DFT results

free-standing (111) slab of monoclinic (P21/c) Hf0.5Zr0.5O2 with 5 cation layers, alternating Hf and Zr planes, 1 O adsorbed as peroxide on each surface per 49 Å² cell; r2SCAN+rVV10 (remark: not checked against measurements); percent change in the distance between cation planes 1 and 2 with respect to the bulk (counting from the side with the higher vacuum level): -0.3 %; percent change in the distance between cation planes 2 and 3 with respect to the bulk (counting from the side with the higher vacuum level): 0.4 %; percent change in the distance between cation planes 3 and 4 with respect to the bulk (counting from the side with the higher vacuum level): 0.3 %; percent change in the distance between cation planes 4 and 5 with respect to the bulk (counting from the side with the higher vacuum level): -0.1 %